Computed values

Compound	Space group	Case	Functional	Volume [Å³/atom]
RhPt₃Zn₄	P4/mmm	-	DFT (LDA)	13
Hf3RuIn2	P4/mmm	-	DFT (PBEsol)	20
V₅Cu	Cmmm	-	DFT (r2SCAN)	13
Hf₃Sb	Pm3̄n	-	PET-MAD-S 1.6 (machine-learned potential)	21
In2Ga3Al2As7	R3m	-	PET-MAD-S 1.6 (machine-learned potential)	24
SnPbS₄	P3m1	SL with (m, n) = (2, 2)	vdW-DF-C09	23
CdIrNiPb	F4̄3m	-	SevenNet-0 (machine-learned potential)	17
berndtite (SnS₂)	P3̄m1	(101̄0) biaxial strain, ε = -0.8%	rVV10	23
Sc₉Ni₂Pd	Immm	-	r2SCAN+rVV10	20
PtAl₃	P6₃/mmc	-	DFT (LDA)	16
Rb₂KAu₃Bi₂	R3̄m	at p = 3 GPa	DFT (PBEsol)	29
InAl4P5	R3m	at 4.5 GPa	DFT (PBEsol)	20